{"compound": "SiH2Cl2 adsorbed on Si-terminated Mo3Si(110) precovered with 17.0 O per nm²", "system": "1.35 nm² cell", "method": "rev-vdW-DF2", "remark": "this method missed its lab check on clean surfaces; the surface itself rearranges; the layer rearranges into a lower form than its reference; it may split as it lands; the search may have missed a lower arrangement of the layer; may include a further rebuilding of the surface", "energy of adsorption (negative = exothermic) [eV]": -0.42}
{"compound": "reaction Sc(MeCp)3* → Sc(cyclo[C(CH2)CHCHCHCH])(MeCp)2* + H* on Sc/Si-terminated ScSi(010) (axes c < a < b)", "method": "RPBE//rev-vdW-DF2", "remark": "an adsorbed state has a lower form, perhaps behind a barrier", "activation barrier relative to the adsorbed reactant [eV]": 1.00}
{"compound": "oxygen vacancy with 2 adjacent Hf replaced by 2 Al near the interface between amorphous HfO₂ and amorphous InGaZnO₄", "system": "distance from interface 1 into the amorphous HfO₂: 0.0 Å", "method": "HSE", "remark": "one site in one model; a metastable level; the defect moves or rebonds away from this site; involves a charge at which the stack's own anions bond to each other; an unsure charge correction; this method missed its lab check", "(+2/+1) charge transition level above the VBM of amorphous InGaZnO₄ [eV]": 1.56}
{"compound": "bare Mo(110) surface", "system": "gain peak (mostly the C-C stretch of CH bonded to two C and Mo) in the infrared difference spectrum (after less before, reacting groups only, field normal to the surface, 20 cm-1 line width) of the step C5H5* → C5H4* + H* (earlier: Cp is adsorbed alone), in-plane cell area of 1.1 nm²", "method": "r2SCAN+rVV10", "remark": "not checked against measurements; the product may have lower forms", "IR intensity gain per cell, expressed as a single line of equal peak height [km/mol]": 4.1}
{"compound": "CdTe (F-43m) with Br on 6.25% of the Te sites (9.0×10²⁰ cm⁻³)", "system": "periodic array of neutral dopants, at the undoped r2SCAN+rVV10 lattice, no spin-orbit coupling", "method": "r²SCAN", "remark": "the same calculation in HSE06 missed its lab check; the Fermi level is uncertain; the sampled k-points may miss some valleys", "EF − EV [eV]": 2.247, "optical band gap widening [eV]": 1.174}
{"compound": "a-InGaO (In:Ga = 1:2)", "system": "O atom (bonded to 3 In and 1 Ga at 1.89 to 2.23 Å), pristine, quenched model 6", "method": "r²SCAN", "remark": "such values missed their lab check; a learned potential made the glass", "¹⁷O QCC (C_Q) [MHz]": 1.34, "η (EFG)": 0.67}
{"compound": "a free-standing (0001) film of 6 cation layers cut from wurtzite (P63mc) ZnO", "system": "2×2 cell, with 2 × (OH⁻ added on the positive face and H⁺ added on the negative face) per 36 Å² cell", "method": "LDA on r2SCAN+rVV10 geometries", "remark": "not checked against measurements", "surface formation energy (mean of both faces, relative to the crystal and free H2O at 0 K) [J/m^2]": 0.49, "energy with respect to bulk wurtzite (P63mc) and gas-phase H₂O at 0 K [meV per cation]": 92.3}
{"compound": "InHCl₂ + H₂ → InH₂Cl + HCl protolysis transition state in the gas phase", "system": "reaction path with spin multiplicity 1", "method": "ωB97X-D3(BJ)", "incipient H–Cl bond distance [angstrom]": 1.51, "H–Cl Mayer bond order (forming bond)": 0.52}
{"compound": "gaseous Fe(hfac)2", "system": "from the crystal, s.g. C2/c, 4 f.u./primitive cell, disorder removed (ordered model)", "method": "r2SCAN on an unrelaxed geometry taken from a crystal", "relative energy of the S = 1 state with respect to the S = 2 state [kJ/mol]": 121, "relative energy of the S = 0 state with respect to the S = 2 state [kJ/mol]": 255}
{"compound": "the aqueous cleavage of the Si-N bond of Si(NH2)(OH)2-NHSiH3 (a cluster model of silicon nitride) by HF2⁻ with NH4⁺", "system": "3 further explicit waters, etchant at 1 mol/L, its parts already together, associative path", "method": "r2SCAN-D4/SMD//B3LYP-D4", "remark": "this method missed its lab check", "Int3 adduct free energy vs. free reactants (25 °C) [kJ/mol]": -10.4, "Gibbs free energy change at 25 °C on going from the separated reactants to transition state 4 (breaking of the Si-N bond) [kJ/mol]": -5.5, "Gibbs energy ΔG of the post-reactive complex relative to the reactants at infinite separation (25 °C) [kJ/mol]": -66.3}
{"compound": "aqueous conversion of [Co(NO3)3(H2O)3]⁻ (octahedral, quartet, ligand bound by 3 O) to [Co(NO3)3(H2O)]⁻ (capped trigonal prismatic, quartet, ligand bound by 6 O)", "system": "balanced by liquid water; ligand, in any protonation state: nitrate", "method": "PBE0-D3(BJ)/SMD//B3LYP-D4 with no outer waters", "remark": "not checked against measurements", "standard Gibbs energy change at 25 °C [kJ/mol]": -10.2}
{"compound": "tetragonal (P42/nmc) HfO2 with La on 12.5% of the cation sites and F on 6.25% of the anion sites", "system": "stress-free, one quasi-random Hf28La4O60F4 cell", "method": "r2SCAN+rVV10", "remark": "the tetragonal cell is distorted, and is tetragonal only on average", "mean net Bader charge of Hf [e]": 2.74}
{"compound": "the gas-phase protolysis VOCl3 + (CH3)3CNH2 → VO((CH3)3CNH)Cl2 + HCl", "method": "ωB97M-V//ωB97X-D3(BJ)", "κ_Eckart (highest TS, 100 °C)": 2, "κ_Eckart (highest TS, 200 °C)": 1.5, "κ_Eckart (highest TS, 300 °C)": 1.3, "κ_Eckart (highest TS, 400 °C)": 1.2}
{"compound": "atomic F adsorbate on the Ti₅Si₃ (0001) facet terminated by both Si and Ti", "system": "least strongly bound atom of the F adlayer (4.2 nm⁻², 2 per cell), lowest-energy site, other adatoms remaining on the surface", "method": "rev-vdW-DF2", "wavenumber ν̃ of the lowest of three localised fluorine vibrations in a static lattice [cm^-1]": 103, "second lowest of the three F normal-mode frequencies in a rigid host [cm^-1]": 152, "vibrational wavenumber of F in the frozen host (highest of its three modes) [cm^-1]": 565}
{"compound": "amorphous Si3N4 with 4.3 NH2 and 4.3 NH per nm²", "system": "etch step (*N)3Si(NH2) + HCl(g) → (*N)2SiCl(NH2) + *NH (HCl breaking the Si-N back bond), at a site where one Si atom starts bonded to N at 1.73, N at 1.73, N at 1.79, N at 1.79 Å, 1.16 nm² cell", "method": "r2SCAN+rVV10", "remark": "not checked against measurements; one patch of a glass that a learned potential made; one site of one small amorphous model; the surface is metastable, as it has a lower form", "reaction energy from the separated reactants to the product, at the best site found [eV]": -1.45}
{"compound": "polar orthorhombic (Pca21) Hf0.5Zr0.5O2 with Be on 3.12% of the cation sites and compensating vacancies on 1.56% of the O sites", "system": "(001) film at -2% biaxial strain, one quasi-random Zr16Hf15BeO63 cell, lowest unconstrained path found for polarization reversal in 32 formula units", "method": "r2SCAN+rVV10", "volume per cation site at the transition state [Å³]": 32.59, "theoretical energy band gap (at the transition state) [eV]": 4.33}